Simulation summary

crystal	symmetry	functional	bulk modulus [GPa]
rhombohedral Mg2BVO6	R3	PET-MAD-S 1.6 (machine-learned potential)	135